MgBe$_{5}$B$_{4}$O$_{12}$ (P2/m) | DFT-PBEsol (remark: doubtful: the cell and its end members may not have kept one structure) | mixing enthalpy with respect to Pnnm Mg$_{3}$B$_{2}$O$_{6}$ and Pnnm Be$_{3}$B$_{2}$O$_{6}$: 55.26 meV/atom